Computed values

At the LDA (VWN) level, TaNb2Au6 (space group R-3m) shows a calculated band gap E_g of 0.00 eV.
At the DFT-HSE06 level, HFeO2 (space group P1) shows a calculated band gap E_g of 3.39 eV.
At the r2SCAN+SOC level, Pd4Ag3 (space group I4/mmm, No. 139) shows a calculated band gap E_g of 0.00 eV.
At the DD-RSH-CAM level, CsRbCa2AsSb (space group P4mm, No. 99) shows a calculated band gap E_g of 2.52 eV.
At the DFT (LDA) level, InAl3N4 (space group P3m1, No. 156) shows a calculated band gap E_g of 1.41 eV.
According to PBEsol+D3(BJ), Ag2InAlS2Se2 (space group C2) has a calculated band gap E_g of 0.78 eV.
At the DFT-HSE06 level, In7AlP8 (space group R3m, No. 160) (at the lattice parameters of In7AlAs8) shows a calculated band gap E_g of 0.94 eV.
At the DFT-PBEsol level, Zn2SiGeSb4 (space group I-4, No. 82) (remark: doubtful: the gap is so narrow that the bands may be crossed or inverted) shows a calculated band gap E_g of 0.10 eV.